At the HSE06 on r²SCAN geometries level, an O atom (bonded to 2 In and 2 Zn; 3.17 Å from the defect) at an O vacancy (charge +2; the missing O was bonded to 1 In and 3 Zn; nearest metals Zn at 2.0 Å, Zn at 2.0 Å, Zn at 2.3 Å, In at 2.7 Å and In at 3.3 Å) in a-InZnO (In:Zn = 2:1) (remark: such values missed their lab check; a learned potential made the glass) shows a ¹⁷O quadrupole coupling C_Q (eQV_zz/h) of 3.30 MHz.